DFT results

LaYGaGe (Amm2); DFT (r2SCAN); elastic constant (C44) 42.7 GPa; elastic constant (C55) 35.1 GPa; elastic constant (C66) 68.4 GPa
TaFeRh6 (P4/mmm); DFT (r2SCAN); elastic constant (C11) 479 GPa; elastic constant (C12) 114 GPa; elastic constant (C13) 201 GPa; elastic constant (C33) 396 GPa; elastic constant (C44) 186 GPa; elastic constant (C66) 95.2 GPa
Pr2Zn3Ge6 (Cmcm); DFT (r2SCAN); elastic constant (C44) 58.6 GPa; elastic constant (C55) 42.3 GPa; elastic constant (C66) 56.1 GPa
Ca3LaAu4 (Im-3m); DFT (r2SCAN); elastic constant (C11) 91.7 GPa; elastic constant (C12) 46.5 GPa; elastic constant (C44) 23.1 GPa